DFT results

HfNbTi2O8 (P422), (100) biaxial strain, ε = -1.6%
functional: SevenNet-0 (machine-learned potential)
remark: doubtful: the cells may differ in a second way, such as a distortion that only some of them made, so their differences needn't come from the stated change
energy relative to the unstrained cell: 0.727 meV/atom
mean in-plane stress, positive in tension: -4.072 GPa

Sc2Y2AlN5 (R3m), using the Sc2In2AlN5 cell parameters
functional: DFT-PBEsol
mean distance to the nearest neighbour: 2.216 Å
mean distance from the Y site to its 6 nearest neighbours: 2.317 Å